Computed values

At the HSE06 level, bismuth magnesium hafnium oxide (Bi2MgHfO8) (Imm2) shows a calculated energy gap of 1.21 eV.
According to r2SCAN+rVV10, bismuth indium tungsten selenide (BiInWSe5) (Pca2_1) has a calculated energy gap of 0.00 eV.
At the HSE06 level, Sr2Pb2HoCu3O8 (P4/mmm) (remark: 4f levels left out) shows a calculated energy gap of 2.20 eV.
At the r2SCAN+rVV10 level, RhO(CO2)2 (P6_3/mmc) shows a calculated energy gap of 0.00 eV.
According to HSE06, zinc manganese oxide (ZnMnO2) (P3m1) has a calculated energy gap of 1.66 eV.
At the HSE06+D3 level, potassium copper telluride (K13Cu15Te14) (P3) shows a calculated energy gap of 1.64 eV.
At the HSE06 with spin-orbit coupling level, In2Sb2Te3 (R-3m) shows a calculated energy gap of 0.00 eV.
At the r2SCAN+rVV10 level, Au3SeF (P3m1) shows a calculated energy gap of 0.94 eV.
At the r2SCAN+rVV10 level, yttrium niobium palladium selenide (YNbPd2Se5) (P4/mmm) shows a calculated energy gap of 0.00 eV.
At the r2SCAN level, magnesium iridium oxide (Mg2IrO4) (P2/m) shows a calculated energy gap of 0.00 eV.
At the r2SCAN level, cobalt monotelluride (CoTe) (F-43m) shows a calculated energy gap of 0.77 eV.
At the r2SCAN level, SrW5Si (I4/mmm) shows a calculated energy gap of 0.00 eV.
According to G0W0 with spin-orbit coupling, dibismuth triselenide (Bi2Se3) (C2/m) has a calculated energy gap of 0.98 eV. As measured, Bi2Se3 (tetradymite, R-3m) has a band gap of 0.27 eV (298 K).
At the r2SCAN level, magnesium gallium oxide (MgGa2O2) (C2/m) shows a calculated energy gap of 0.00 eV.
According to GW (G0W0@r2SCAN), B6C2F12 (R-3) has a calculated energy gap of 11.10 eV.
According to HSE06, LiSbS2 (P-3m1) has a calculated energy gap of 1.51 eV.
At the r2SCAN level, potassium strontium fluoride (K3SrF5) (P2_1/c) shows a calculated energy gap of 6.45 eV.
At the HSE06 level, AuPO3 (Pnna) shows a calculated energy gap of 3.01 eV.
According to r2SCAN+rVV10, WSb2Se5 (C2) has a calculated energy gap of 0.47 eV.
At the r2SCAN level, iron aluminum boride (Fe3Al2B2) (Cmmm) shows a calculated energy gap of 0.00 eV.
According to r2SCAN+rVV10, zirconium tungsten sulfide (ZrWS5) (Pmn2_1) has a calculated energy gap of 0.78 eV.
According to HSE06, magnesium iridium oxide (Mg3IrO6) (R-3) has a calculated energy gap of 2.00 eV.
According to r2SCAN, the Co-Cu compound Co3Cu5 (Pmmm) has a calculated energy gap of 0.00 eV.
At the r2SCAN+U level, nickel cobalt iridium oxide (NiCoIr2O6) (P1) shows a calculated energy gap of 0.43 eV.